When C14H30N4O10 (space group P-1, triclinic) is calculated with r2SCAN+rVV10, the elastic shear modulus is 7.4 GPa, the Young's modulus E is 19.7 GPa, the transverse contraction ratio is 0.33, the D_calc is 1.39 g cm⁻³, the hydrostatic bulk modulus is 17.5 GPa and the universal elastic anisotropy index is 2.5.
We ran r2SCAN+rVV10 on Na2CdPuSe4 (space group P2/m) and found that its absolute local spin moment on Pu including SOC is 3.94 Bohr magnetons.
When TiFe14Ge (space group Cmmm, orthorhombic) is calculated with r2SCAN meta-GGA, the occupation n_3d per Ti atom is 3.0, the band center ε_3d − EF of occupied Ti states is -2.29 eV, the occupation n_3d per Fe atom is 6.8, the band center ε_3d − EF of occupied Fe states is -2.40 eV, the occupation n_4s per Ge atom is 1.5 and the band center ε_4s − EF of occupied Ge states is -9.98 eV.
When La2Pt3Si (space group Pmm2, orthorhombic) is calculated with r2SCAN meta-GGA, the resistivity × MFP, worst axis is 24.0 ×10⁻¹⁶ Ω m².